Simulation summary

Q: What does r²SCAN give for Ba3InAl2O8 (C2/m, no. 12)?
A: The magnetization is 0.055 T.

Q: What does r²SCAN give for BaSi2P2 (P42mc)?
A: The conduction-band density-of-states effective mass is 1.5 m0, the conduction band effective density of states Nc at room temperature is 4.6e+19 cm^-3, the energy separation between the two lowest conduction bands is 0.17 eV, the mh is 0.35 m0, the density-of-states mass md* for holes is 0.33 m0 and the hole effective density of states (Nv) at room temperature is 4.8e+18 cm^-3.

Q: What does r2SCAN+rVV10 give for C12H21ClN2O (P-1, no. 2)?
A: The nitrogen 2p occupation number per atom is 3.5, the occupied N 2p band center relative to the valence band maximum is -6.13 eV, the chlorine 3p occupation number per atom is 5.7 and the occupied Cl 3p band center relative to the valence band maximum is -1.62 eV.

Q: What does r²SCAN give for PdPtAuIn (Pmmm, no. 47)?
A: The B0 is 173 GPa.